## layered perovskite strontium orthotitanate
optB86b-vdW results
theoretical least direct gap: 2.16 eV